DFT results

intermetallic Ag5Cu (Cm)
functional: r2SCAN
min. internuclear distance: 2.730 Å

Ti2Nb2In (C2/m)
functional: r2SCAN
min. internuclear distance: 2.654 Å

InB3N4 (11-20) (P3m1), 5.5 Å slab
functional: HSE06
min. internuclear distance: 1.413 Å

Ga2Al3O8 (C2/m)
functional: r2SCAN
min. internuclear distance: 1.842 Å

Ca2Cu2Ga (C2/c)
functional: r2SCAN
min. internuclear distance: 2.531 Å

intermetallic Ba5Mg (C2/m)
functional: r2SCAN
min. internuclear distance: 3.694 Å

intermetallic CoNi5 (P2/m)
functional: PBEsol
min. internuclear distance: 2.434 Å

intermetallic Mg6In8Ga (0001) (R-3), 12.2 Å slab
functional: r2SCAN
remark: doubtful
min. internuclear distance: 2.948 Å